[r2SCAN+D3(BJ)] Al2NP (space group Pmc21), at 4 GPa: cell volume per atom = 14.1 A^3/atom